Calculated properties

According to LDA (VWN), HfCoNiSi2 (space group P42/mmc) (remark: doubtful: it includes the strain energy of another functional's geometry) has an energy per atom referenced to the P4/nmm atomic arrangement of 21.54 meV/atom.